1. orthorhombic Cu3AsS4 (space group Amm2): OFR2 (remark: doubtful: it includes the strain energy of another functional's geometry) ΔE relative to the I-42m configuration 70.58 meV per atom
2. Ruddlesden-Popper Sr2TiO4 (space group I4/mmm): DFT-PBEsol (remark: doubtful) me* 0.59 mₑ
3. Sr2CuF6 (space group Cmce), -1% uniaxial strain along [100]: DFT-PBEsol calculated VBM–CBM gap 1.34 eV
4. hexagonal RbBeAs (space group P63/mmc): DFT-PBEsol (remark: doubtful) me* 0.34 mₑ
5. tetragonal MgCd4O5 (space group I4/m): MACE-MPA-0 (machine-learned potential) average volume per atom 12.9 Å³ per atom
6. BaSc2FeO6 (space group R-3): MACE-MPA-0 (machine-learned potential) average volume per atom 14.5 Å³ per atom
7. tetragonal TaRhAl5 (space group P4/mmm), constrained to the ZrRhAl5 lattice: DFT-PBEsol single-crystal elastic constant C33 193.7 GPa, single-crystal elastic constant C44 65.25 GPa, Poisson's ratio (Hill) 0.278, longitudinal sound velocity vl (polycrystalline) 5.655 km s⁻¹, isotropic aggregate VS 3.134 km s⁻¹, Debye temperature from elastic constants 406.7 K
8. monoclinic Ba2ZnO2Cl2 (space group C2/m): hybrid DFT (HSE06) calculated Eg^dir 5.668 eV
9. monoclinic Ru2P2SeS (space group P21): hybrid DFT (HSE06) average volume per atom 15.3 Å³ per atom
10. tetragonal K2TeBrCl5 (space group I4mm), [100] axis strained uniaxially by +1.2%: GW (G0W0@r2SCAN) calculated VBM–CBM gap 3.96 eV
11. monoclinic Ga4Al3In3P4Sb6 (space group Cm), pressure: 1.5 GPa: hybrid DFT (HSE06) calculated VBM–CBM gap 0.71 eV
12. rhombohedral Mg7ZnO8 (space group R-3m): DFT (LDA) (remark: doubtful: it includes the strain energy of another functional's geometry) formation energy per atom -2.98 eV/atom
13. hexagonal Ti2WRuN4 (space group P-6m2): HISS calculated VBM–CBM gap 0.00 eV
14. rhombohedral Sb3Te4 (space group R-3m): r2SCAN+D3(BJ) near-Fermi-level density of states (DOS, window half-width ≈ 0.2 eV) 0.491 states/eV per atom
15. hexagonal Na3Ba3Sb2Bi (space group P-62m), pressure: 3 GPa: hybrid DFT (HSE06) average volume per atom 32.7 Å³ per atom
16. tetragonal AuAlGeSe4 (space group I-4): TASK me* 0.21 mₑ